Calculated properties

With LDA, we obtain for TiGeO$_4$ (Cmmm) (at the lattice parameters of ZrGeO$_4$) a ⟨d$_{NN}$⟩ of 1.973 Å and an average nearest-neighbor distance at the 6-coordinate Ti site of 2.006 Å. With PBEsol, we obtain for In2NAs (P-4m2) a calculated density of 6.254 g cm⁻³, a ⟨d$_{NN}$⟩ of 2.324 Å, a cell length a of 3.900 Å, a c of 5.560 Å and an average nearest-neighbor distance at the 4-coordinate As site of 2.570 Å. With PET-OMAD-S (machine-learned potential), we obtain for Hf2Zr4C3N3 (C2/m) (-1.2% biaxial strain in the (100) plane) an elastic strain energy of 5.456 meV/atom and an average in-plane normal stress (+ tensile, − compressive) of -6.106 GPa. Calculations on Al$_4$SbPAs$_2$ (Pm) with PBEsol yield a shortest bond length from Sb to its first coordination sphere of 2.585 Å and a longest Sb–X distance (X = first-shell neighbor) of 2.612 Å. Calculations on Ga$_3$As$_2$P (P3m1) (at the lattice parameters of In$_3$As$_2$P) with GFN1-xTB (tight binding) yield a G$_H$ of 24.05 GPa, a polycrystalline Young's modulus (Hill) of 55.57 GPa, an elastic stiffness constant C$_{11}$ of 60.15 GPa, an elastic stiffness constant C$_{12}$ of 11.62 GPa, an elastic stiffness constant C$_{13}$ of 8.76 GPa and an elastic stiffness constant C$_{33}$ of 63.20 GPa. Calculations on B1 indium nitride (shear strain of +1.5% between the [110] and [001] directions) with GFN1-xTB (tight binding) yield an elastic strain energy of 0.502 meV/atom and a shearing stress (τ) of 0.753 GPa. Calculations on TaNb2V2N5 (R3m) with PET-OMAD-S (machine-learned potential) yield an elastic stiffness constant C$_{44}$ of 158.1 GPa, a Hill-averaged Poisson ratio of 0.323, a polycrystalline longitudinal sound velocity of 7.048 km/s, a transverse elastic wave velocity in the polycrystal of 3.603 km/s and a Debye temperature from elastic constants of 562.9 K. With PBE, we obtain for Cr3Te4 (C2/m) (spins ferromagnetic) a calculated band gap E$_g$ of 0.00 eV. With mBJ, we obtain for MgSnO$_2$ (P4mm) a m$_e$* of 0.57 mₑ. Calculations on GeCO$_4$ (P4/nbm) with MACE-MPA-0 (machine-learned potential) yield a softest optical mode frequency at q = 0 (negative if unstable) of 55.48 cm⁻¹. Calculations on trigonal magnesium antimonide with PBE (remark: doubtful: the gap is so narrow that the bands may be crossed or inverted) yield a calculated band gap E$_g$ of 0.14 eV. In the lab, it shows a band gap of 0.82 eV (0 K). Calculations on Ta2PSbS2 (Cm) (+0.75% shear strain between [010] and [100]) with AM05 yield a density of states within about 0.2 eV of the Fermi energy of 0.369 states/eV per atom, an elastic strain energy of 0.200 meV/atom and a shearing stress (τ) of 0.467 GPa. Calculations on MnRhSr$_2$O$_6$ (P$\bar{3}$m1) with r2SCAN yield a largest atomic spin magnetic moment of 2.730 μB. With PBEsol, we obtain for WMoO6 (P4cc) (remark: doubtful) a one-third of the trace of the high-frequency dielectric tensor of 8.553 and a n$_∞$ (orientational average) of 2.925. Calculations on TiZr$_2$GeO$_8$ (Cm) (-3.6% isotropic strain within the (010) plane) with PBEsol yield an elastic strain energy of 38.69 meV/atom and an average in-plane normal stress (+ tensile, − compressive) of -13.67 GPa. Calculations on NaKH$_2$Te$_2$ (Pm) (ε_[010] = +3.6%, uniaxial) with PBE yield a cell length a of 4.585 Å, a b-axis length of 5.615 Å, a c of 6.970 Å, a calculated density of 2.991 g cm⁻³, a ⟨d$_{NN}$⟩ of 2.170 Å and a shortest bond length from Na to its first coordination sphere of 3.249 Å.